Calculations on Cs2BaZn2Se3S [Cm] with HSE06 yield an average distance from the Ba site to its 10 nearest neighbors of 3.450 Å.